First-principles data

HSE06 hybrid DFT gives Cr on Hf's site in monoclinic HfO2 (P21/c) (remark: less sure for a partly filled d or f shell; a charge may not be stable; the host's gap may be too narrow; this method missed its lab check) a transition level above valence band (+2/+1) of 0.24 eV and a transition level below conduction band (+2/+1) of 5.45 eV.